First-principles data

Pb2CdTe3 [Immm], neutral Te-on-Pb antisite, 30-atom cell, from the pure elements / r²SCAN+rVV10 (remark: doubtful: it includes the strain energy of another functional's geometry) / E_f: 2.00 eV
Bi2Sc4O [I4/mmm], (1 0 0) face, 8.6 Å film / HSE06 / calculated E_gap: 0.00 eV
La5As3PSb [Cm] / MACE-MPA-0 (machine-learned potential) / E_f: -1.50 eV atom⁻¹
Hg3Sr [P6_3/mmc], (0001) face, 5.1 Å film / r2SCAN / electron work function: 3.35 eV
Mg2SeI2, Sb_Se in a sheet, 1 in 7 / vdW-DF2 / net μ_spin per cell: 1 Bohr magnetons / highest spin moment of any atom: 0.251 Bohr magnetons
Ni5PdFe4 [Pmmm] / LDA / net magnetization: 1.36 μ_B/atom
CaMn2Sb2 [P-3m1], (11-20) surface, 8.3 Å film / PBEsol (remark: not the ground state) / electron work function: 3.94 eV
Ga4Zr8BC3 [R-3m] / HSE06 (remark: doubtful: it includes the strain energy of another functional's geometry) / energy relative to the composition-weighted average of Zr2GaC and Zr2GaB in their R-3m forms: -3.396 meV atom⁻¹
Al2AgTi [P4/mmm], neutral Ti_Ag, 32-atom cell, from the pure elements / SCAN (remark: doubtful: it includes the strain energy of another functional's geometry) / E_f: 0.07 eV
AgPd5Ca6 [Cmmm] / PBEsol / DOS within ~0.4 eV of E_F: 0.346 states/eV per atom
Ir3CoTi2 [Pmn2_1] / HSE06 (remark: doubtful: it relaxed to a cell whose proportions differ from the given one's by over 8%) / calculated E_gap: 0.00 eV
HfWRuC [P-6m2], Cr substituting for W, 1 in 8 / HSE06 / DOS within ~0.4 eV of E_F: 0.425 states/eV per atom
Ru3Ti2Sc [P4/mmm], neutral V_Ru (next to 6 Ru and 8 Ti), 54-atom cell / r2SCAN / DOS within ~0.4 eV of E_F: 0.398 states/eV per atom
In4Ag2PdBa [R-3m], Cu_Pd, 1 in 4 / r2SCAN / unit-cell parameter a: 4.681 Å / c: 31.10 Å / average nearest-neighbor distance at the 8-coordinate dopant site: 2.872 Å / volume change per atom: -0.195 %
NiZnGa [P42/mmc], neutral Ni-on-Ga antisite, 24-atom cell / PBEsol / DOS within ~0.4 eV of E_F: 0.439 states/eV per atom
AlCu2Sc3 [P4/mmm], neutral Al_Cu, 24-atom cell, from the pure elements / HSE06 (remark: doubtful: it includes the strain energy of another functional's geometry) / E_f: -0.28 eV
InAu2Pd [I-4m2], Zn_In, 1 in 8 / r2SCAN / DOS within ~0.4 eV of E_F: 0.323 states/eV per atom
RbCrVCl6, (11-20) film, about 9 Å thick / PBEsol / highest spin moment of any atom: 3.108 Bohr magnetons
TaTi5 [P-62m], (10-10) face, 13.0 Å film / HSE06 (remark: doubtful: it includes the strain energy of another functional's geometry) / surface energy: 1.98 J/m^2
MnPdLaGe2 [I-4m2], neutral V_Mn, 25-atom cell / PBEsol+DMFT / largest screened d-shell local moment in the paramagnetic phase: 3.339 Bohr magnetons / highest instantaneous on-site magnetic moment of the d electrons: 3.536 Bohr magnetons
Al8Ga2V [P-1], (0 0 1) face, 6.9 Å film / PBEsol / average nearest-neighbor distance: 2.707 Å / separation of the film's two opposite outermost atomic planes: 5.989 Å / min. internuclear distance: 2.689 Å
PbOsVLi [F-43m] / r2SCAN / atomic volume: 15.5 A^3/atom
2H-CuAlO2 [P63/mmc], Pd substituting for Cu, 1 in 8 / r²SCAN+rVV10 / net μ_spin per cell: 1 Bohr magnetons / highest spin moment of any atom: 0.345 Bohr magnetons
InSb3STe5 [Cm], 2D sheet, 2 layers / vdW-DF3-opt2 (remark: doubtful) / CBM depth below vacuum: 4.98 eV
Ga2Nb3Ti, slab model of the (010) surface, about 13 Å thick (on the ordered crystal's own axes) / PBEsol / unit-cell parameter a: 3.561 Å / length of lattice vector b: 4.212 Å / average nearest-neighbor distance: 2.739 Å / thickness excluding van der Waals radii: 10.68 Å
PtB [P-3m1], (10-10) surface, 13.3 Å film / PBEsol / DOS within ~0.2 eV of E_F: 0.210 states/eV per atom
InHf4C2Sb, slab model of the (11-20) surface, about 8 Å thick (on the ordered crystal's own axes), with P for the outermost Sb / PBEsol / electron work function: 3.70 eV
Ti2Ge [I4/mmm], Pb_Ge, 1 in 10 / HSE12s / DOS within ~0.4 eV of E_F: 0.788 states/eV per atom
IrY3 [Pnma], (1 0 0) face, 3.6 Å film / HSE06 / electron work function: 2.84 eV
Rh4CuAl5 [P4/mmm], (110) surface, 8.4 Å film / HSE06 (remark: doubtful: it includes the strain energy of another functional's geometry) / surface energy: 1.90 J/m^2
Al5P2As2Sb [Cm], (0 1 0) face, 8.0 Å film / r2SCAN / ionization energy: 5.60 eV
Ga2S2Se [I41md], neutral S vacancy, 40-atom cell / HISS / calculated largest gap near E_F: 3.155 eV / calculated HOMO-LUMO gap: 3.155 eV